Within DFT (r2SCAN), a nickel atom occupying an iridium lattice site in A15 V3Ir (12.5% Ni) is found to have a lattice constant a of 4.749 Å, a mean distance from the doped site to its 12 nearest neighbours of 2.638 Å and a change in volume per atom of -0.791 %.